Calculated properties

Formula  Symmetry  Method  Atomic volume [Å3/atom]
Al3Ga2PdHg3  P-62m  PBEsol  19